Simulation summary

Crystal, Symmetry, Case, Functional, Remark, Result, expt.
CaPt2Be2(105) surface, "I4/mmm, no. 139", -, r²SCAN, -, work function φ 3.34 eV, -
Gd2Y2O4TeF2, "I4/mmm, no. 139", -, HSE, -, enthalpy of formation -3.59 eV per atom, -
Cs3Ba2W2O8(AsO4), "P-1, no. 2", -, r2SCAN0, -, magnetic moment per atom 0.00 μB per atom, -
BaCuGe, P63/mmc, (10-11) surface, GGA-PBEsol, -, γ_surf 0.79 J/m², -
Mg2VO3, "Fddd, no. 70", -, r2SCAN+U, without scattering by spins, "κph,a (300 K, r2SCAN+U BTE) 26.74 W/m-K; b-axis κL at 300 K from the phonon BTE with r2SCAN+U 24.77 W/m-K; c-axis lattice thermal conductivity at 300 K from the Boltzmann transport equation with r2SCAN+U 20.24 W/m-K; lattice thermal conductivity along the most conductive direction at 300 K (BTE, r2SCAN+U) 26.74 W/m-K; average κL at 300 K without isotope scattering (r2SCAN+U, phonon BTE) 24.56 W/m-K", -
TlNbO2F2, "Pc, no. 7", -, r²SCAN, -, optical dielectric constant calculated with r2SCAN 4.17, -
Pb2Lu2O5, "P-4m2, no. 115", -, r2SCAN with independent particles and HSE06's gap, -, Abbe value 15.5; polarization anisotropy of the absorption onset 0.65 eV; high-frequency dielectric constant ε∞ in the independent-particle approximation 4.75; theoretical maximum solar cell efficiency for a film 500 nm thick 2.9 %; α(589 nm) 0.00 per μm, -
Hg2GeSe4(101) surface, "I-42m, no. 121", -, r2SCAN+rVV10, -, γ_surf 0.28 J/m², -
ScSbO4, "P21/c, no. 14", -, r²SCAN, -, "aa component of the lattice thermal conductivity tensor at 300 K (BTE with r2SCAN force constants) 23.06 W/m-K; lattice contribution to the thermal conductivity along b at 300 K (Boltzmann transport, r2SCAN meta-GGA) 19.97 W/m-K; phonon thermal conductivity along the c axis at 300 K from r2SCAN Boltzmann transport calculations 23.13 W/m-K; thermal-conductivity-weighted median phonon mean free path at 300 K from r2SCAN BTE calculations 67.9 nm; Tr(κL)/3 of the isotopically pure material at 300 K (BTE, r2SCAN functional) 21.38 W/m-K; τ_4ph⁻¹/τ_tot⁻¹ for heat-carrying modes (r2SCAN-BTE, T = 300 K) 3.0 %", -
Si3F10, "P1, no. 1", -, the Bethe-Salpeter equation (on r2SCAN's bands), -, S1 exciton binding energy (BSE) 2.019 eV; first bright exciton energy above S1 0.000 meV; energy of the first non-dark singlet exciton relative to the lowest singlet 0.000 meV; total oscillator strength of the first bright excitonic transition 0.96 per nm³; oscillator strength of the first bright exciton along its strongest polarization direction 2.9 per nm³; exciton singlet–triplet splitting 401.3 meV, -
CdAs2, "I4122, no. 98", "temperature: 900, bands: hse06, carriers: electrons, doping: 19", perturbation theory (r2SCAN), -, optical dielectric constant (AMSET input) 12.4, -
rock-salt YN, -, temperature: 300, "Boltzmann equation in PET-MAD, on a structure that the potential relaxed and DFT didn't", -, "Tr(κL)/3 at 300 K (BTE, ML interatomic potential) 16.71 W/m-K; highest principal lattice thermal conductivity at 300 K from the Peierls–Boltzmann equation with a machine-learned force field 16.71 W/m-K; smallest eigenvalue of κ_lat (ML potential, phonon BTE, T = 300 K) 16.71 W/m-K; κph anisotropy ratio (max/min, 300 K, MLFF + BTE) 1.00; isotopically pure mean κL at 300 K (MLIP, BTE) 16.71 W/m-K; mean frequency-normalised phonon linewidth at 300 K from MLIP-based Boltzmann transport 1.96 %", -
Li2O, I41/amd, -, r²SCAN, -, enthalpy of formation -1.88 eV per atom, Li2O (Fm-3m): formation enthalpy -596 kJ/mol (298 K)
Gd4Ti3O12(010) surface, "P-1, no. 2", -, r²SCAN, -, IP 5.59 eV, -
TaOsSb3, "P-4c2, no. 116", -, r²SCAN, -, cell volume per atom 21.2 Å³ per atom, -
AlSbO4, "I41md, no. 109", -, r²SCAN, -, "absolute ratio of negative- to positive-Grüneisen mode contributions to thermal expansion at 300 K, calculated with r²SCAN 1 %; mean linear thermal expansion coefficient at 300 K within the full quasi-harmonic approximation (r2SCAN) 4.7 10⁻⁶/K", -
Cu3In, P63/mmc, start: r²SCAN, G₀W₀@r2SCAN, -, G0W0 electron lifetime at 2 eV 13.5 fs; G0W0 electron inelastic mean free path at 2 eV 16.1 nm; G0W0 hole lifetime at 2 eV 18.8 fs; G0W0 hole inelastic mean free path at 2 eV 3.8 nm; G0W0 electron inelastic mean free path at 5 eV 4.5 nm, -
Ni4BeSi, "P4/mmm, no. 123", -, r²SCAN, -, enthalpy of formation -0.43 eV per atom, -
Sr2AgCu2V3O12, "I41/a, no. 88", -, r2SCAN+U, -, shear modulus μ 32 GPa; Young's modulus 88 GPa, -
YMgPt2, "P4/mmm, no. 123", -, r²SCAN, -, bulk modulus B0 123 GPa, -
YNb3O6, "P6322, no. 182", temperature: 300, "Boltzmann equation in PET-MAD, on a structure that the potential relaxed and DFT didn't", -, "Tr(κL)/3 at 300 K (BTE, ML interatomic potential) 21.98 W/m-K; highest principal lattice thermal conductivity at 300 K from the Peierls–Boltzmann equation with a machine-learned force field 26.52 W/m-K; smallest eigenvalue of κ_lat (ML potential, phonon BTE, T = 300 K) 12.92 W/m-K; κph anisotropy ratio (max/min, 300 K, MLFF + BTE) 2.05; isotopically pure mean κL at 300 K (MLIP, BTE) 22.42 W/m-K; mean frequency-normalised phonon linewidth at 300 K from MLIP-based Boltzmann transport 0.51 %", -
CuAuAs2Te2(112) surface, "Cc, no. 9", -, r2SCAN+rVV10, -, γ_surf 0.50 J/m², -
MgBeF4, "Cmcm, no. 63", -, r2SCAN+rVV10, -, min. optical phonon freq. 148 cm-1; highest phonon frequency at Γ with the non-analytical term correction 1007 cm-1; combined spectral width of the hyperbolic regions 558 cm-1; lowest IR-active phonon frequency 148 cm-1, -
GaAlH4S2BrCl5, "P1, no. 1", gap: G0W0, G₀W₀@r2SCAN, -, "calculated smallest direct gap from G₀W₀, neglecting the electron–hole interaction 7.05 eV", -